Hf3SbN (space group Pm-3m) was studied in GGA-PBEsol, where its formation energy equals -0.8 eV/atom.